HSE06-D3(BJ)//r²SCAN+rVV10 gives a neutral S atom on N's site in clean AlN(11-20) (1.07 nm² cell) (remark: r2SCAN+rVV10 missed its lab check; the reference has a trapped carrier, so it depends on that one's depth) a fifth-to-first-layer segregation energy, negative if favourable of -3.03 eV, a segregation energy from the fifth atomic layer to the second atomic layer (negative if favourable) of -1.37 eV, an E_seg,5→3 (negative if favorable) of -0.74 eV and a segregation energy from the fifth atomic layer to the fourth atomic layer (negative if favourable) of -0.32 eV.

RPBE//r²SCAN+rVV10 predicts that a neutral Mg atom on Al's site in clean AlN(11-20) (1.07 nm² cell) (remark: r2SCAN+rVV10 missed its lab check) has a fifth-to-first-layer segregation energy, negative if favourable of -1.03 eV, a segregation energy from the fifth atomic layer to the second atomic layer (negative if favourable) of -0.09 eV and a segregation energy from the fifth atomic layer to the fourth atomic layer (negative if favourable) of 0.04 eV.